Calculated properties

Calculations on cubic MgZrNi4 (#216) with BEEF-vdW yield a mean density of states in a window of roughly ±0.2 eV centred on EF of 0.650 states/eV per atom, a G_VRH of 68.17 GPa, an E_VRH of 176.8 GPa, an elastic modulus C11 of 213.3 GPa, an elastic modulus C12 of 110.2 GPa and an elastic modulus C44 of 82.22 GPa. Calculations on HgPb2SnTe4 (P2/m) with PBEsol yield a mean density of states in a window of roughly ±0.2 eV centred on EF of 0.257 states/eV per atom. With rSCAN, we obtain for hexagonal Nb4GaC2P (#187) (pressure: 4.5 GPa) a mean density of states in a window of roughly ±0.2 eV centred on EF of 0.354 states/eV per atom. With PBEsol, we obtain for trigonal Ga2Sb2NP3 (#156) a mean density of states in a window of roughly ±0.2 eV centred on EF of 0.219 states/eV per atom. Calculations on Ta2Co3Al (P4/mmm) with r²SCAN yield a mean density of states in a window of roughly ±0.2 eV centred on EF of 0.830 states/eV per atom. Calculations on cubic Cr6RuPd (#200) with PBEsol yield a mean density of states in a window of roughly ±0.2 eV centred on EF of 1.349 states/eV per atom. With BEEF-vdW, we obtain for orthorhombic Cu2GeSe3 (+2.25% [010] uniaxial strain) a mean density of states in a window of roughly ±0.2 eV centred on EF of 0.141 states/eV per atom. Calculations on orthorhombic Na4Al3Ge (#25) with PBEsol yield a mean density of states in a window of roughly ±0.2 eV centred on EF of 0.398 states/eV per atom.